CdHg4Se2S3 (space group #5) was studied in BEEF-vdW, where its CdHg4Se5–CdHg4S5 mixing energy (I-4 endmembers as reference) equals 4.673 meV atom⁻¹.